First-principles data

Formula & Space group & Functional & Conduction-band effective mass [m_e] \\
\hline
LaHgI₅ & No. 12 & r2SCAN meta-GGA & 1.07 \\
KMn₂SbSe & No. 63 & r²SCAN+rVV10 & 1.28 \\